{"compound": "Pb2TeSe", "space_group": "P4/mmm, no. 123", "method": "DFT-HSE06", "remark": "doubtful: it includes the strain energy of another functional's geometry", "ΔH_mix relative to PbSe (Fm-3m) and PbTe (Fm-3m) [meV per atom]": 33.77}
{"compound": "Pb4Te3Se", "space_group": "Pm-3m, no. 221", "method": "DFT-PBEsol", "remark": "doubtful: the cell and its end members may not have kept one structure", "ΔH_mix relative to PbSe (Fm-3m) and PbTe (Fm-3m) [meV per atom]": 23.02}